Co4PtNi2 (R3m) by PBEsol -> minimum optical phonon frequency ω_min at the Γ point (imaginary modes negative) 58.59 1/cm